DFT results

Calculations on Ba2ZnAsSb (P21/m) with vdW-DF3-opt2 (remark: doubtful: it includes the strain energy of another functional's geometry) yield a formation enthalpy of -0.9 eV/atom.

Calculations on SnGe3O4 (P1) with DFT (LDA) (remark: doubtful: it includes the strain energy of another functional's geometry) yield a formation enthalpy of -1.4 eV/atom.

Calculations on YZrN2 (P4/mmm) with WC (remark: doubtful: it includes the strain energy of another functional's geometry) yield a formation enthalpy of -2.1 eV/atom.

With DFT (LDA), we obtain for Zn5SeTe4 (I-4m2) (remark: doubtful: it includes the strain energy of another functional's geometry) a formation enthalpy of -0.3 eV/atom.

With MS-PBEl, we obtain for CaMgSb (I4/mmm) (remark: doubtful: it includes the strain energy of another functional's geometry) a formation enthalpy of -0.7 eV/atom.

With mBEEF, we obtain for strontium orthostannate (P42/ncm) (remark: doubtful: it includes the strain energy of another functional's geometry) a formation enthalpy of -2.7 eV/atom.

With PET-OMAD-S (machine-learned potential), we obtain for W3Au (Pm-3n) a formation enthalpy of 0.3 eV/atom.

Calculations on Zr2NbAu (P4/mmm) with DFT (PBEsol) yield a formation enthalpy of -0.3 eV/atom.

With DFT (PBEsol), we obtain for La4Zr3TiSi4 (I-42m) a formation enthalpy of -0.6 eV/atom.

With DFT (r2SCAN), we obtain for In3GaTeSe2S (Pm) (remark: doubtful: it includes the strain energy of another functional's geometry) a formation enthalpy of -0.6 eV/atom.

Calculations on LaY3Hf4O14 (R-3m) with DFT (r2SCAN) yield a formation enthalpy of -3.9 eV/atom.

Calculations on KTl (P63/mmc) with hybrid DFT (HSE06) (remark: doubtful: it includes the strain energy of another functional's geometry) yield a formation enthalpy of -0.1 eV/atom. As measured, KTl (Cmce) has a formation enthalpy of -13.5 kcal/mol (298 K).

With MACE-MPA-0+D3(BJ) (machine-learned potential), we obtain for lanthanum tantalate (C2/c) a formation enthalpy of -3.5 eV/atom.

With BEEF-vdW, we obtain for tungsten digermanide (Pnma) (remark: doubtful: it includes the strain energy of another functional's geometry) a formation enthalpy of 0.1 eV/atom.

Calculations on Au5In2Sb2 (P-3m1) with hybrid DFT (HSE06) (remark: doubtful: it includes the strain energy of another functional's geometry) yield a formation enthalpy of 0.0 eV/atom.

Calculations on PdAu3In (Cmcm) with optPBE-vdW (remark: doubtful: it includes the strain energy of another functional's geometry) yield a formation enthalpy of -0.2 eV/atom.